First-principles data

At the DFT-PBEsol level, tetragonal PtIr2CuAl4 (P4mm, no. 99) shows a DOS near EF (about ±0.2 eV) of 0.295 states/eV per atom, a VRH shear modulus G of 65.96 GPa, an aggregate Young's modulus Y (VRH) of 178.3 GPa, an elastic stiffness c11 of 236.0 GPa, an elastic stiffness c12 of 188.0 GPa and an elastic stiffness c13 of 177.5 GPa.

At the rVV10 level, SbNTe (P21/c) shows a calculated VBM–CBM gap of 0.68 eV.